Relaxed structures from a DFT study of W on Hf's site next to Y on Hf's site in HfO2 (P21/c)

They can include metastable forms and reference structures, such as a clean host or a free molecule. Learned potentials proposed many of the starting structures, and made any amorphous part.

A periodic cell (Hf46O96WY, charge +1), relaxed in r2SCAN:
144
Lattice="-4.2421 10.3633 -5.2226 4.2421 10.3633 5.2226 11.0983 -5.1817 -5.2226" pbc="T T T"
Hf 7.737 7.579 -8.958
O 6.243 6.405 -7.905
O 6.676 9.083 -7.723
O 6.684 4.043 -7.624
O 8.476 1.764 -6.993
O 8.425 6.829 -6.954
O 3.368 6.9 -7.032
Hf 5.063 8.008 -6.765
Hf 5.087 2.808 -6.727
Hf -0.018 7.99 -6.749
Hf 7.31 0.225 -6.3
Hf 2.191 5.394 -6.309
W 7.323 5.443 -6.336
Hf 2.178 10.573 -6.314
Hf 7.316 10.574 -6.315
O 8.83 4.378 -6.183
O 9.043 -0.845 -6.052
O 3.907 4.299 -6.021
O -1.195 9.506 -6.035
O 3.915 9.506 -6.045
O 9.021 9.457 -6.019
O 5.742 6.448 -5.465
O 10.896 6.581 -5.364
O 10.849 -3.84 -5.317
O 10.838 1.312 -5.336
O 5.733 1.354 -5.327
O 0.628 6.516 -5.325
O 0.618 11.696 -5.328
O 5.747 11.684 -5.332
O 10.854 11.694 -5.337
O 6.274 3.897 -5.139
O 1.117 9.024 -5.124
O 6.206 9 -5.116
O 7.866 6.011 -4.55
O 8.02 0.813 -4.384
O 2.95 6.056 -4.418
O -2.185 11.23 -4.386
O 2.924 11.213 -4.4
O 8.049 11.215 -4.407
Hf 9.766 -0.214 -4.141
Hf 4.652 4.951 -4.137
Y 9.77 5.009 -4.094
Hf -0.45 10.154 -4.141
Hf 4.651 10.159 -4.137
Hf 9.778 10.157 -4.129
Hf 9.762 15.328 -4.147
Hf 6.879 2.368 -3.679
Hf 11.97 2.382 -3.703
Hf 1.771 7.566 -3.709
Hf 6.853 7.597 -3.688
Hf 12.01 7.567 -3.688
Hf 1.766 12.732 -3.702
Hf 6.88 12.738 -3.696
Hf 12.013 12.725 -3.702
O 8.621 -1.766 -3.445
O 8.59 3.342 -3.412
O 3.487 3.452 -3.42
O -1.619 8.631 -3.428
O 3.493 8.634 -3.431
O 8.611 8.6 -3.444
O -1.64 13.797 -3.39
O 3.482 13.817 -3.423
O 8.642 13.801 -3.417
O 5.306 6.446 -2.761
O 5.282 1.242 -2.711
O 10.421 1.23 -2.72
O 0.172 6.465 -2.711
O 0.172 11.627 -2.723
O 5.307 11.62 -2.723
O 10.427 11.663 -2.723
O 5.294 16.795 -2.714
O 10.482 6.516 -2.641
O 5.802 -1.266 -2.51
O 0.692 3.947 -2.506
O 5.791 3.923 -2.504
O 0.689 9.122 -2.531
O 5.799 9.107 -2.498
O 10.904 9.148 -2.503
O 0.682 14.291 -2.49
O 5.8 14.284 -2.494
O 10.96 3.88 -2.44
O 2.49 1.732 -1.786
O 7.587 1.719 -1.767
O 12.743 1.696 -1.806
O 2.497 6.91 -1.806
O 7.644 6.87 -1.85
O 12.772 6.902 -1.79
O 2.496 12.096 -1.798
O 7.616 12.095 -1.791
O 2.501 17.28 -1.797
Hf -0.862 7.962 -1.554
Hf -0.883 2.813 -1.528
Hf 4.223 2.8 -1.519
Hf 9.331 2.792 -1.525
Hf 4.216 7.991 -1.521
Hf 9.354 7.987 -1.519
Hf -0.83 13.204 -1.504
Hf 4.222 13.17 -1.522
Hf 1.325 0.214 -1.08
Hf 1.333 5.403 -1.084
Hf 6.445 5.392 -1.095
Hf 11.559 5.398 -1.083
Hf 1.327 10.578 -1.092
Hf 6.437 10.584 -1.08
Hf 1.336 15.773 -1.09
O 3.042 4.308 -0.8
O 8.171 4.319 -0.819
O 13.293 4.317 -0.807
O 3.055 9.505 -0.817
O 8.156 9.498 -0.82
O 3.055 14.69 -0.808
O 4.864 6.508 -0.128
O 9.979 6.516 -0.088
O 4.86 11.699 -0.107
O 0.227 8.982 0.019
O 0.254 3.84 0.107
O 5.358 3.844 0.115
O 10.476 3.846 0.134
O 5.358 9.025 0.116
O 10.474 9.029 0.104
O 0.259 14.239 0.114
O 5.362 14.21 0.115
O 0.247 19.388 0.153
O 2.058 6.041 0.814
O 12.298 6.039 0.82
O 7.179 6.053 0.797
O 2.047 11.204 0.826
O 7.174 11.227 0.816
O 2.069 16.418 0.821
Hf 3.779 4.964 1.085
Hf 8.902 4.961 1.09
Hf 3.782 10.144 1.096
Hf 8.897 10.145 1.086
Hf 3.802 15.33 1.086
Hf 6.004 7.555 1.518
Hf 11.101 7.551 1.519
Hf 6.001 12.735 1.526
O 2.609 8.624 1.793
O 7.726 8.638 1.8
O 2.628 13.822 1.794
O 4.438 6.432 2.491
O 4.434 11.621 2.505
O 4.917 9.107 2.738
Hf 3.347 7.979 3.696

A periodic cell (Hf46O96WY, net moment 1 μB), relaxed in r2SCAN:
144
Lattice="-4.2421 10.3633 -5.2226 4.2421 10.3633 5.2226 11.0983 -5.1817 -5.2226" pbc="T T T"
Hf 7.74 7.56 -8.94
O 6.219 6.403 -7.9
O 6.715 3.961 -7.694
O 6.67 9.088 -7.721
O 8.493 1.708 -7.026
O 3.361 6.907 -7.022
O 8.43 6.862 -6.993
Hf -0.018 7.988 -6.75
Hf 5.075 7.995 -6.752
Hf 5.112 2.829 -6.739
Hf 7.311 0.22 -6.305
Hf 2.192 5.395 -6.305
W 7.317 5.438 -6.308
Hf 2.181 10.572 -6.312
Hf 7.312 10.578 -6.315
O 8.867 4.306 -6.162
O 9.035 -0.867 -6.038
O 3.908 4.307 -6.025
O -1.187 9.511 -6.048
O 3.916 9.502 -6.039
O 9.021 9.469 -6.025
O 5.717 6.483 -5.398
O 10.911 6.581 -5.366
O 10.853 -3.844 -5.316
O 10.831 1.318 -5.334
O 5.737 1.351 -5.333
O 0.624 6.517 -5.329
O 0.62 11.699 -5.332
O 5.742 11.688 -5.33
O 10.851 11.699 -5.336
O 6.261 3.885 -5.134
O 1.118 9.022 -5.122
O 6.214 9.017 -5.113
O 7.893 6.046 -4.531
O 8.024 0.819 -4.389
O 2.937 6.047 -4.407
O -2.18 11.223 -4.399
O 2.922 11.213 -4.398
O 8.049 11.222 -4.41
Hf 9.769 -0.219 -4.137
Hf 4.66 4.962 -4.143
Y 9.771 5.002 -4.115
Hf -0.451 10.148 -4.141
Hf 4.651 10.157 -4.135
Hf 9.777 10.153 -4.128
Hf 9.783 15.32 -4.132
Hf 6.879 2.368 -3.683
Hf 11.971 2.383 -3.703
Hf 1.762 7.562 -3.701
Hf 6.851 7.589 -3.696
Hf 12.009 7.565 -3.689
Hf 1.76 12.733 -3.7
Hf 6.882 12.738 -3.693
Hf 11.999 12.736 -3.699
O 8.615 -1.761 -3.435
O 8.584 3.347 -3.399
O 3.49 3.452 -3.425
O -1.608 8.613 -3.45
O 3.491 8.63 -3.43
O 8.608 8.613 -3.436
O -1.637 13.8 -3.409
O 3.481 13.816 -3.425
O 8.624 13.814 -3.417
O 5.284 1.244 -2.715
O 10.42 1.233 -2.718
O 5.3 6.447 -2.739
O 0.18 6.453 -2.715
O 0.176 11.623 -2.728
O 5.307 11.624 -2.723
O 10.416 11.644 -2.725
O 5.295 16.796 -2.715
O 10.483 6.514 -2.644
O 5.801 -1.264 -2.509
O 0.692 3.939 -2.501
O 5.792 3.927 -2.504
O 0.685 9.12 -2.528
O 5.794 9.115 -2.497
O 10.91 9.137 -2.501
O 0.677 14.286 -2.492
O 5.796 14.287 -2.491
O 10.961 3.879 -2.437
O 2.492 1.738 -1.788
O 7.588 1.715 -1.766
O 12.744 1.7 -1.806
O 2.495 6.917 -1.797
O 7.639 6.878 -1.839
O 12.778 6.892 -1.793
O 2.499 12.095 -1.8
O 7.623 12.099 -1.793
O 2.5 17.279 -1.799
Hf -0.88 2.811 -1.521
Hf 4.222 2.806 -1.522
Hf 9.331 2.796 -1.524
Hf -0.895 7.989 -1.541
Hf 4.219 7.992 -1.521
Hf 9.355 7.983 -1.522
Hf -0.86 13.188 -1.51
Hf 4.221 13.171 -1.522
Hf 1.328 0.214 -1.085
Hf 1.322 5.408 -1.084
Hf 6.443 5.396 -1.093
Hf 11.565 5.395 -1.08
Hf 1.327 10.576 -1.093
Hf 6.446 10.59 -1.084
Hf 1.33 15.768 -1.086
O 3.045 4.319 -0.809
O 8.168 4.32 -0.815
O 13.293 4.312 -0.802
O 3.064 9.513 -0.821
O 8.161 9.501 -0.82
O 3.052 14.686 -0.813
O 4.865 6.513 -0.12
O 9.981 6.511 -0.089
O 4.866 11.702 -0.108
O 0.262 8.982 0.029
O 0.253 3.843 0.112
O 5.357 3.846 0.114
O 10.473 3.846 0.136
O 5.363 9.026 0.113
O 10.472 9.022 0.108
O 0.251 14.238 0.116
O 5.358 14.211 0.117
O 0.255 19.389 0.121
O 2.057 6.042 0.814
O 12.305 6.038 0.824
O 7.179 6.05 0.801
O 2.059 11.209 0.824
O 7.175 11.225 0.818
O 2.067 16.409 0.81
Hf 3.777 4.963 1.085
Hf 8.903 4.961 1.091
Hf 3.788 10.145 1.091
Hf 8.901 10.145 1.084
Hf 3.794 15.335 1.089
Hf 11.111 7.546 1.522
Hf 6.004 7.555 1.519
Hf 6.004 12.74 1.526
O 2.614 8.626 1.79
O 7.73 8.634 1.794
O 2.628 13.822 1.8
O 4.437 6.431 2.493
O 4.439 11.618 2.504
O 4.923 9.106 2.727
Hf 3.349 7.983 3.694

A periodic cell (Hf46O96WY, charge -1, net moment 2 μB), relaxed in r2SCAN:
144
Lattice="-4.2421 10.3633 -5.2226 4.2421 10.3633 5.2226 11.0983 -5.1817 -5.2226" pbc="T T T"
Hf 7.759 7.535 -8.901
O 6.184 6.406 -7.898
O 6.677 3.92 -7.743
O 6.668 9.095 -7.717
O 8.488 1.708 -7.03
O 3.352 6.913 -7.015
O 8.484 6.908 -7.022
Hf -0.019 7.986 -6.75
Hf 5.109 2.825 -6.749
Hf 5.092 7.984 -6.741
Hf 7.314 0.221 -6.308
Hf 2.193 5.396 -6.302
W 7.27 5.405 -6.297
Hf 2.185 10.57 -6.31
Hf 7.314 10.582 -6.315
O 8.937 4.315 -6.166
O -1.181 9.513 -6.057
O 9.038 -0.87 -6.035
O 3.904 4.307 -6.027
O 3.918 9.499 -6.036
O 9.039 9.508 -6.034
O 10.932 6.588 -5.366
O 10.857 -3.85 -5.31
O 5.734 1.338 -5.339
O 10.828 1.324 -5.33
O 0.619 6.517 -5.331
O 5.645 6.513 -5.342
O 0.623 11.7 -5.336
O 5.736 11.692 -5.332
O 10.852 11.71 -5.335
O 6.248 3.858 -5.135
O 1.119 9.02 -5.121
O 6.228 9.032 -5.114
O 7.922 6.095 -4.531
O 8.027 0.821 -4.392
O 2.917 6.029 -4.392
O -2.17 11.217 -4.414
O 2.922 11.212 -4.396
O 8.046 11.231 -4.412
Hf 9.775 -0.227 -4.132
Hf 4.663 4.97 -4.144
Y 9.764 5.008 -4.136
Hf -0.449 10.144 -4.139
Hf 4.652 10.153 -4.136
Hf 9.774 10.153 -4.129
Hf 9.786 15.317 -4.129
Hf 6.878 2.364 -3.689
Hf 11.971 2.388 -3.705
Hf 1.756 7.557 -3.696
Hf 6.851 7.575 -3.71
Hf 12.01 7.569 -3.692
Hf 1.758 12.737 -3.699
Hf 6.874 12.738 -3.696
Hf 11.992 12.741 -3.702
O -1.601 8.601 -3.468
O 8.609 -1.756 -3.431
O 3.491 3.444 -3.429
O 8.576 3.355 -3.395
O 3.491 8.624 -3.433
O 8.602 8.635 -3.426
O -1.627 13.811 -3.435
O 3.484 13.817 -3.427
O 8.595 13.821 -3.421
O 5.285 1.245 -2.718
O 10.419 1.237 -2.718
O 0.186 6.441 -2.717
O 5.298 6.443 -2.719
O 0.194 11.619 -2.737
O 5.3 11.625 -2.724
O 10.409 11.631 -2.726
O 5.292 16.796 -2.717
O 10.485 6.518 -2.648
O 5.798 -1.262 -2.507
O 0.695 3.932 -2.495
O 5.794 3.928 -2.506
O 0.688 9.119 -2.528
O 5.787 9.12 -2.496
O 10.916 9.133 -2.497
O 0.681 14.289 -2.5
O 5.792 14.29 -2.49
O 10.957 3.883 -2.439
O 2.495 1.741 -1.788
O 7.589 1.713 -1.767
O 12.74 1.714 -1.805
O 2.492 6.923 -1.789
O 7.637 6.882 -1.835
O 12.781 6.892 -1.79
O 2.505 12.097 -1.801
O 7.616 12.094 -1.796
O 2.496 17.276 -1.797
Hf -0.873 2.808 -1.51
Hf 4.222 2.811 -1.525
Hf 9.33 2.801 -1.529
Hf -0.907 8.014 -1.531
Hf 4.22 7.993 -1.522
Hf 9.353 7.985 -1.526
Hf -0.899 13.169 -1.522
Hf 4.221 13.172 -1.521
Hf 1.329 0.215 -1.086
Hf 1.316 5.409 -1.08
Hf 6.442 5.4 -1.095
Hf 11.563 5.399 -1.082
Hf 1.327 10.579 -1.093
Hf 6.443 10.587 -1.086
Hf 1.32 15.758 -1.084
O 3.053 4.332 -0.82
O 8.164 4.321 -0.816
O 13.291 4.313 -0.804
O 3.072 9.522 -0.825
O 8.158 9.499 -0.815
O 3.051 14.686 -0.815
O 4.867 6.518 -0.114
O 9.978 6.511 -0.092
O 4.87 11.703 -0.109
O 0.295 8.986 0.039
O 0.256 3.841 0.12
O 5.36 3.848 0.109
O 10.468 3.848 0.133
O 5.366 9.025 0.113
O 10.471 9.019 0.109
O 0.252 14.243 0.126
O 5.354 14.21 0.118
O 0.261 19.393 0.104
O 2.058 6.046 0.815
O 7.178 6.049 0.803
O 12.299 6.037 0.824
O 2.071 11.216 0.824
O 7.173 11.221 0.821
O 2.062 16.399 0.812
Hf 3.782 4.967 1.084
Hf 8.903 4.963 1.09
Hf 3.79 10.147 1.089
Hf 8.902 10.144 1.083
Hf 3.79 15.336 1.093
Hf 11.116 7.547 1.526
Hf 6.003 7.555 1.522
Hf 6.006 12.742 1.527
O 2.62 8.628 1.788
O 7.731 8.629 1.792
O 2.633 13.82 1.806
O 4.434 6.434 2.495
O 4.441 11.617 2.506
O 4.928 9.107 2.721
Hf 3.35 7.987 3.692
